{"formula": "3C-silicon carbide", "sg": "F-43m, no. 216", "case": "H in an interstitial position, 3C polytype, charge 0, spin 1/2, about Cs symmetry, nucleus: C with 1 H at 1.08 Å and 3 Si at 1.87 Å, 2.74 Å from the atom with the most spin", "xc": "DFT-HSE06", "remark": "this charge is never the stable one; the cell is far too small for this state", "¹³C hyperfine A-tensor eigenvalue closest to zero [MHz]": 39.7, "¹³C hyperfine tensor eigenvalue with the second-largest absolute value [MHz]": 39.7, "¹³C hyperfine tensor eigenvalue with the largest absolute value [MHz]": 43.3, "core-polarization contribution to the ¹³C isotropic hyperfine coupling constant [MHz]": -0.21}
{"formula": "Zr2SnC MAX phase", "sg": "P63/mmc", "case": "r2SCAN structure", "xc": "DFT-r2SCAN", "Fermi velocity averaged over the Fermi surface [×10⁵ m/s]": 7.23}
{"formula": "amorphous In-Ga-Zn oxide (In:Ga:Zn = 1:2:1)", "case": "Ga atom (with a share of the trapped electrons; neighbours O at 1.90, 1.96 and 2.08 Å; nearest metal Zn at 2.38 Å; 4.02 Å from the defect) at an O vacancy holding one H (charge -1; as H on metal; the missing O was bonded to 1 In, 2 Ga and 1 Zn; nearest metals Zn at 1.8 Å, In at 2.2 Å, Ga at 2.4 Å, Ga at 3.1 Å and Zn at 3.4 Å)", "xc": "r2SCAN ΔSCF", "remark": "not checked against measurements; a learned potential made the glass; it may ionize in a larger cell; metals trap two of the electrons, and in HSE06 such forms are almost never as stable as charge +1; without the cell's charged background, about 0.2 eV higher per unit of positive charge", "core-electron binding energy shift ΔCEBE of Ga 2p from the Ga mean in the defect-free film [eV]": -0.58}
{"formula": "(101)-oriented α-cristobalite SiO2 with 4.9 single surface silanol groups per square nanometer", "case": "etch step (*CH2)(*O)2SiF + HF(g) → (*CH2)(*O)SiF2 + *OH (HF breaking the Si-O back bond; CH2 in place of one of the site's O neighbours), 1.63 nm² cell", "xc": "r2SCAN+rVV10", "slab valence band maximum (VBM) including surface states, relative to vacuum, before reaction [eV]": -8.18, "energy of the lowest unoccupied state of the initial slab, referenced to vacuum [eV]": -1.49, "Δμ_z per cell (TS − initial surface, z pointing out of the surface) [e Å]": 0.00}